Formula & Functional & Remark & DOS within ~0.2 eV of EF [states/eV per atom] & Spin polarisation of the electronic states near the Fermi level [%] & Maximum local spin moment [Bohr magnetons] \\
\hline
double perovskite Ba2CaOsO6 & DFT-PBEsol & not the ground state & 0.521 & 62.54 & 1.074 \\